First-principles data

| formula | space group | system | functional | remark | result |
|---|---|---|---|---|---|
| orthorhombic SrCuS₂ | Cmcm | - | hybrid DFT (HSE06) | - | theoretical bandgap energy 0.00 eV |
| monoclinic C₇H₄Br₂S | P2₁/m | - | HSE06+D3(BJ) | - | theoretical bandgap energy 2.16 eV |
| monoclinic NaLiGaSbS₄ | P2/m | - | PET-OMAD-S (machine-learned potential) | - | arithmetic mean of the Voigt and Reuss shear moduli 29.66 GPa; Young's modulus (Voigt–Reuss–Hill average) 73.89 GPa; Poisson's ratio (Hill) 0.245; vL (polycrystal) 4.806 km/s; transverse acoustic velocity vT in polycrystalline form 2.792 km/s; Debye temperature ΘD from the average sound velocity 345.2 K |
| tetragonal TaNi₄Al₃ | P4/mmm | - | DFT-PBEsol | without LO-TO splitting | top zone-centre optical mode 350 1/cm |
| tetragonal Ca₂Cu₃AlPb₄ | P4̄m2 | - | DFT-PBEsol | - | D(E) averaged from about 0.2 eV below to about 0.2 eV above EF 0.340 states/eV per atom |
| hexagonal Ti₆GaSi | P6̄m2 | - | PET-OMAD-S (machine-learned potential) | - | arithmetic mean of the Voigt and Reuss shear moduli 50.94 GPa; Young's modulus (Voigt–Reuss–Hill average) 133.5 GPa; elastic stiffness coefficient c11 175.3 GPa; elastic stiffness coefficient c12 118.2 GPa; elastic stiffness coefficient c13 61.88 GPa; elastic stiffness coefficient c33 221.3 GPa |
| C8H7BrO2 | P-1 | at 8 GPa | r²SCAN+D3(BJ) | - | effective mass of electrons 3.24 m_0 |
| monoclinic AlGaO₃ | C2/c | - | DFT (r2SCAN) | - | a-axis length 9.349 Å; unit cell dimension b 8.478 Å; c-axis length 5.006 Å; mass per unit volume 4.895 g/cm³; mean NN distance 1.847 Å; angle β between the conventional lattice vectors a and c 98.25 deg |